According to HSE06 on r²SCAN geometries, an O atom (bonded to 1 In, 2 Ga and 1 Zn; 2.65 Å from the defect) at interstitial H (charge -1; as H on metal; nearest metals Zn at 1.7 Å, Zn at 2.0 Å, In at 2.4 Å, In at 2.8 Å and Ga at 3.6 Å) in amorphous In-Ga-Zn-O (In:Ga:Zn = 2:3:1) (remark: such values missed their lab check; a learned potential made the glass; usually not the lowest form at this charge; includes a lasting rearrangement of the glass) has an electric quadrupole coupling constant C_Q of the O-17 nucleus of -3.07 MHz.